Simulation summary

At the PBEsol on rescaled r2SCAN geometries level, a freestanding [0001]-oriented nanowire, 0.49 nm in diameter, of Ru (P63/mmc, no. 194) (6 atoms per repeat) shows a maximum magnetic moment per atomic site of 0.27 μB and a sum of local magnetic moments per 6-atom cell of 1.62 μB. According to DFT-PBEsol, (0001) cleavage with Sn replacing Co atoms at the fracture plane in Co (P63/mmc, no. 194) (4.78 Sn per nm² or 1 per 4 primitive cells of the plane, neutral cell, cut between atomic planes 1.98 Å apart) has a maximum local magnetic moment at a rigid opening of 2.2 Å of 1.79 μB and a largest site magnetic moment with the two halves moved rigidly far apart of 1.79 μB.